First-principles data

Compound & Space group & Theory & Reflectance (450 nm) [%] & Reflectance (550 nm) [%] & Reflectance (633 nm) [%] & Reflectance (650 nm) [%] \\
\hline
tetragonal Si1 Tb1 Ti1 & P4/nmm, tetragonal & r2SCAN & 51 & 47 & 47 & 46 \\
tetragonal As1 Sn1 Sr1 & P4/nmm, tetragonal & r2SCAN+rVV10 & 31 & 42 & 47 & 45 \\
orthorhombic Pt3 Si2 & Cmcm, orthorhombic & r2SCAN & 47 & 49 & 54 & 55 \\
tetragonal Ga2 Ru1 Sc3 & P4/mmm, tetragonal & r2SCAN & 53 & 57 & 57 & 57 \\
hexagonal Ga1 Zn1 Zr1 & P-6m2, hexagonal & r2SCAN & 43 & 48 & 50 & 50 \\
ZrPdAgAl & F-43m & r2SCAN & 36 & 43 & 44 & 47 \\
cubic Bi2 K1 & Fd-3m, cubic & r2SCAN+rVV10 & 80 & 88 & 91 & 92 \\
monoclinic Be1 P1 Ta2 & P2₁/m, monoclinic & r2SCAN & 51 & 53 & 52 & 52 \\
tetragonal Au1 Pd1 Pt4 & P4/mmm, tetragonal & r2SCAN & 66 & 72 & 75 & 76 \\
orthorhombic Ir1 Nb1 Ni1 Rh1 & Pmmm, orthorhombic & r2SCAN & 64 & 65 & 64 & 64 \\
tetragonal Bi1 In2 Sn2 & I4/mmm, tetragonal & r2SCAN+rVV10 & 83 & 83 & 80 & 79 \\
orthorhombic Cu1 Hf1 Pt1 Rh1 & Pmmm, orthorhombic & r2SCAN & 61 & 60 & 58 & 58 \\